Simulation summary

Within r²SCAN, monoclinic Ge<sub>2</sub>Si<sub>2</sub>TaTi [C2] is found to have an atomic volume of 15.0 Å³ per atom.
Within HSE, trigonal CF<sub>2</sub>N<sub>2</sub>Sr<sub>2</sub> [P-3m1] (uniaxially strained by -0.5% along [1-100]) is found to have an atomic volume of 16.9 Å³ per atom.
tetragonal GaNi<sub>2</sub>Pd [P4/mmm] (-0.8% equibiaxial strain in (110)) was studied in PBEsol+DMFT, where its maximum PM-phase persistent d-shell moment equals 0.255 μB, its max. d-shell μ<sub>inst</sub> equals 1.017 μB and its quasiparticle mass enhancement 1/Z equals 1.947.
Ag2CuPSe4 [I-4] was studied in SCAN0, where its calculated minimum direct band gap equals 2.373 eV.